According to r2SCAN meta-GGA, Cu2SiSe4 (space group I-42m) (remark: metallic, and in good metals electrons carry most of the heat) has a bulk over shear modulus of 3.20, a longitudinal sound speed of 3.40 km/s, a transverse sound speed of 1.59 km/s, a mean sound speed of 1.79 km/s, a Debye temperature of 190 K and a minimum lattice thermal conductivity of 0.47 W/(m K).
At the r2SCAN meta-GGA level, NiTh2B10 (space group Pbam) (remark: metallic, and in good metals electrons carry most of the heat) shows a bulk over shear modulus of 1.30, a longitudinal sound speed of 7.39 km/s, a transverse sound speed of 4.55 km/s, a mean sound speed of 5.02 km/s, a Debye temperature of 691 K and a minimum lattice thermal conductivity of 2.0 W/(m K).
At the r2SCAN meta-GGA level, AlPt4Ni (space group Cmmm) (remark: metallic, and in good metals electrons carry most of the heat) shows a bulk over shear modulus of 2.68, a longitudinal sound speed of 4.59 km/s, a transverse sound speed of 2.29 km/s, a mean sound speed of 2.57 km/s, a Debye temperature of 317 K and a minimum lattice thermal conductivity of 0.87 W/(m K).
According to r2SCAN meta-GGA, SnNiY (space group P-62m) (remark: metallic, and in good metals electrons carry most of the heat) has a bulk over shear modulus of 1.73, a longitudinal sound speed of 4.92 km/s, a transverse sound speed of 2.81 km/s, a mean sound speed of 3.12 km/s, a Debye temperature of 344 K and a minimum lattice thermal conductivity of 0.80 W/(m K).
According to r²SCAN+rVV10, Rb3BaCe2S6 (space group C2/m) (remark: metallic, and in good metals electrons carry most of the heat) has a bulk over shear modulus of 1.81, a longitudinal sound speed of 4.16 km/s, a transverse sound speed of 2.35 km/s, a mean sound speed of 2.61 km/s, a Debye temperature of 249 K and a minimum lattice thermal conductivity of 0.51 W/(m K).
According to r2SCAN meta-GGA, YNiPt2 (space group P4/mmm) (remark: metallic, and in good metals electrons carry most of the heat) has a bulk over shear modulus of 2.22, a longitudinal sound speed of 4.41 km/s, a transverse sound speed of 2.34 km/s, a mean sound speed of 2.61 km/s, a Debye temperature of 307 K and a minimum lattice thermal conductivity of 0.79 W/(m K).
According to r2SCAN meta-GGA, zinc selenate (ZnSeO4) (space group I-4) has a bulk over shear modulus of 2.29, a longitudinal sound speed of 2.84 km/s, a transverse sound speed of 1.49 km/s, a mean sound speed of 1.67 km/s, a Debye temperature of 194 K and a minimum lattice thermal conductivity of 0.49 W/(m K).
At the r²SCAN+rVV10 level, CdCl2-type magnesium chloride shows a bulk over shear modulus of 1.70, a longitudinal sound speed of 4.23 km/s, a transverse sound speed of 2.43 km/s, a mean sound speed of 2.70 km/s, a Debye temperature of 286 K and a minimum lattice thermal conductivity of 0.64 W/(m K).
According to r²SCAN+rVV10, Ta2Sb5S12 (space group C2/m) (remark: metallic, and in good metals electrons carry most of the heat) has a bulk over shear modulus of 2.48, a longitudinal sound speed of 3.00 km/s, a transverse sound speed of 1.54 km/s, a mean sound speed of 1.72 km/s, a Debye temperature of 179 K and a minimum lattice thermal conductivity of 0.41 W/(m K).
According to r2SCAN meta-GGA, Cu2La2SrO6 (space group I4/mmm) has a bulk over shear modulus of 1.98, a longitudinal sound speed of 5.95 km/s, a transverse sound speed of 3.27 km/s, a mean sound speed of 3.65 km/s, a Debye temperature of 457 K and a minimum lattice thermal conductivity of 1.2 W/(m K).
According to r2SCAN meta-GGA, BaIrZn2Ga (space group P4/mmm) (remark: metallic, and in good metals electrons carry most of the heat) has a bulk over shear modulus of 2.19, a longitudinal sound speed of 4.14 km/s, a transverse sound speed of 2.20 km/s, a mean sound speed of 2.46 km/s, a Debye temperature of 258 K and a minimum lattice thermal conductivity of 0.59 W/(m K).
According to r2SCAN meta-GGA, Ga2Sr5 (space group C2/c) (remark: metallic, and in good metals electrons carry most of the heat) has a bulk over shear modulus of 2.03, a longitudinal sound speed of 3.09 km/s, a transverse sound speed of 1.69 km/s, a mean sound speed of 1.88 km/s, a Debye temperature of 163 K and a minimum lattice thermal conductivity of 0.30 W/(m K).